Calculations on Ag2HgGeTe2Se2 in C2, monoclinic with r2SCAN+rVV10 yield a theoretical density of 6.59 g/cm3, a signed distance to the hull of all other phases (positive above) of 30 meV/atom and an atomization energy per atom of 2.83 eV/atom.